DFT results

crystal  space group  method  result
Sc4InSbN2  P-6m2  r2SCAN  formation energy -1.4 eV per atom
Ag2TeSeS2  Cc  r²SCAN+rVV10  bulk modulus 25 GPa